DFT results

Within r2SCAN, LaAsS (space group Pnma) is found to have a percentage change in lattice constant a for a volume change of 1% of 0.37, a per cent change in b-axis length for a unit-cell volume change of 1 per cent of 0.28 and a Δc/c (%) per 1% ΔV/V of 0.34. Within r2SCAN+rVV10, Ga2TeSe2 (space group I41md) is found to have a percentage change in lattice constant a for a volume change of 1% of 0.29 and a Δc/c (%) per 1% ΔV/V of 0.42.